DFT results

Crystal; Symmetry; Case; Method; Remark; Result; measured
Fe3Pt; Pm-3n; -; TASK; -; "density of states N(E) averaged over approximately E_F ± 0.4 eV 0.482 states/eV per atom; spin polarization around the Fermi energy -48.27 %; maximum spin magnetic moment on a single atom 3.142 μB"; Fe3Pt (Cu3Au type, Pm-3m): ordered moment 2.7 μB (for Fe, 4.2 K, atomically ordered)
Cd₃MgS₂Te₂; Cm; (010) face, 4.3 Å film; PBEsol; -; calculated minimum direct band gap 2.330 eV; -
Ga₂Mn₂Sn; P3̄m1; -; LDA; -; net spin moment 0.99 μ_B/atom; -
Ca₂O₄Pt; Cmmm; V(O)⁰ (5-fold site), 28-atom cell, from the pure elements; r2SCAN; -; E_f 3.78 eV; -
Ca₂Ge₄Ir₃Ni; C222; In(Ge) (site 1 of 3), 1 in 12; MS2; -; density of states N(E) averaged over approximately E_F ± 0.4 eV 0.537 states/eV per atom; -
Ir₈MnRe; P4/m; -; r2SCAN; -; "VRH Poisson's ratio 0.247; longitudinal sound velocity v_l (polycrystalline) 5.348 km s⁻¹; polycrystalline transverse sound velocity 3.100 km s⁻¹; Debye characteristic temperature from elastic data 423.2 K"; -
Ba₃CaO₉Ta₂; P3̄m1; W(Ta), 1 in 6; r2SCAN; -; "net spin magnetization integrated over the cell 1 μB; maximum spin magnetic moment on a single atom 0.418 μB"; -
HfNb₂Si₂; P4/mbm; (100) face, 10.2 Å film; HISS+SOC; -; calculated VBM–CBM gap 0.00 eV; -
Cd₅Se₂Te₃; Imm2; V(Te)⁰ (site 2 of 2), 30-atom cell; HSE12; -; "calculated maximum gap around the Fermi energy 1.869 eV; calculated occupied-unoccupied gap 1.869 eV"; undoped CdSe0.4Te0.6 (alloy): band gap 1.32 eV (minimum of gap versus composition)
CaClI₅RbV; P1; -; HSE06; -; net spin moment 0.22 μ_B/atom; -
MnSn4Te4Se; I4; -; HSE06; doubtful: it includes the strain energy of another functional's geometry; energy of mixing ΔE_mix (reference states: MnSn₄Te₅ and MnSn₄Se₅, both in space group I4) -0.985 meV atom⁻¹; -
Co₃SiU₂; P6₃/mmc; -; PBEsol; -; "a 5.037 Å; unit-cell parameter c 7.436 Å"; a = 5.139, c = 7.585 Å (MgZn2 type)
Hf3Ti5Si8; Pm; Ge substituting for Si (site 4 of 8), 1 in 16; r2SCAN; -; "a 6.670 Å; unit cell dimension b 3.692 Å; unit-cell parameter c 10.18 Å; average distance from the dopant site to its 9 nearest neighbors 2.646 Å; lattice volume change on a per-atom basis 0.470 %"; -
quadruple perovskite Cu₃Fe₄O₁₂Y; Im3̄; V(Cu)⁰, 40-atom cell; r2SCAN; doubtful; "density of states N(E) averaged over approximately E_F ± 0.4 eV 0.225 states/eV per atom; spin polarization around the Fermi energy 15.35 %; net spin magnetization integrated over the cell 26.7 μB; maximum spin magnetic moment on a single atom 3.226 μB"; -
BaLiP; P6₃/mmc; (112̄0) face, 4.5 Å film; r2SCAN; -; valence band maximum below the vacuum level 1.92 eV; -
Pt3Ge2; Cmcm; Sc substituting for Ge (7-fold site), 1 in 12; r2SCAN; -; substitution energy E_sub -1.25 eV; -
Ba2SrCaP2O; Immm; -; PBEsol; -; E_f -1.65 eV/atom; -
Hf2Ta2WC5; R-3m; neutral C vacancy (next to 3 Ta and 3 W), 40-atom cell, from the pure elements; PET-OMAD-S (machine-learned potential); -; E_f -0.27 eV; -
CaPdNiP2; I-4m2; (100) surface, 6.0 Å film; LDA; doubtful: it includes the strain energy of another functional's geometry; E_surf 1.30 J/m2; -
NiRu₂Sc₃; P4/mmm; (110) face, 4.5 Å film; PBEsol; -; density of states N(E) averaged over approximately E_F ± 0.2 eV 0.811 states/eV per atom; -
Ba₃Cr₂O₈; R3̄m; -; PBEsol; doubtful: the cells may differ in a second way, such as a distortion that only some of them made, so their differences needn't come from the stated change; density of states N(E) averaged over approximately E_F ± 0.4 eV 0.398 states/eV per atom; -
In₂O₅Zn₂; R3m; -; N12; doubtful; hole conductivity effective mass (directional harmonic mean) 2.640 m₀; -
SSe₅W₃; Cm; -; rev-vdW-DF2; -; E_f -0.62 eV/atom; -
AsIn₃Sb₂; P1; Ge(In) (next to 3 As, 2 In and 1 Sb), 1 in 18; PBEsol; -; "a 4.302 Å; unit cell dimension b 4.322 Å; unit-cell parameter c 8.535 Å; average distance from the dopant site to its 6 nearest neighbors 2.862 Å; lattice volume change on a per-atom basis -0.164 %"; -